Computed values

Q: What does mBJ give for Ca2ZrHfO6 in Fm-3m?
A: The CBM effective mass is 0.65 m₀.

Q: What does PBE+D3(BJ) give for WS3 in P-421m (at a pressure of 1 GPa)?
A: The CBM effective mass is 1.24 m₀.